crystal & symmetry & system & theory & result \\
\hline
mullite-type Mn$_2$BiO$_5$ & - & calculated at 600 K & r²SCAN+U & lattice thermal conductivity within one 100 nm grain (a) 1.8 W/(m K); lattice thermal conductivity within one 100 nm grain (b) 2.6 W/(m K); lattice thermal conductivity within one 100 nm grain (c) 2.7 W/(m K) \\
SnAu$_2$BaSeS$_3$ & P1, triclinic & - & r²SCAN+rVV10 and r²SCAN & strongest infrared line 307 cm-1; strongest infrared line's intensity 233 km/mol; total infrared intensity 1374 km/mol; highest polar longitudinal frequency 348 cm-1 \\
wurtzite beryllium telluride & - & - & r²SCAN & strongest infrared line 457 cm-1; strongest infrared line's intensity 429 km/mol; total infrared intensity 677 km/mol; highest polar longitudinal frequency 495 cm-1 \\
ZnSbF$_7$ & Imma, orthorhombic & electron transport & HSE06+SOC & Seebeck coefficient at 900 K (doping 1e+18 per cm³) -594 μV/K; Seebeck coefficient at 900 K (doping 1e+19 per cm³) -396 μV/K; Seebeck coefficient at 900 K (doping 1e+20 per cm³) -206 μV/K; Seebeck coefficient at 900 K (doping 1e+21 per cm³) -65 μV/K \\
Bi$_2$OF$_4$ & C2/c, monoclinic & - & r²SCAN & highest polar longitudinal frequency 529 cm-1 \\
Ag2In2Te3S & C2 & - & HSE06+SOC & undoped Seebeck coefficient (best conducting, 600 K) -460 μV/K; undoped Seebeck coefficient (best conducting, 900 K) -334 μV/K; undoped Seebeck coefficient (second, 600 K) -575 μV/K; undoped Seebeck coefficient (second, 900 K) -383 μV/K; undoped Seebeck coefficient (third, 600 K) -642 μV/K; undoped Seebeck coefficient (third, 900 K) -426 μV/K \\
manganese scandium fluoride (MnScF$_7$) & P2$_1$, monoclinic & - & r²SCAN+U & spontaneous polarisation 0.3 μC/cm²; switching barrier upper bound 1.7 meV/atom; polar well depth upper bound 1.7 meV/atom; non-polar reference's energy above the crystal 1.7 meV/atom \\
InO & I4/mmm & at 300 K & r²SCAN & lattice thermal conductivity (a) 25 W/(m K); lattice thermal conductivity (b) 25 W/(m K); lattice thermal conductivity (c) 20 W/(m K) \\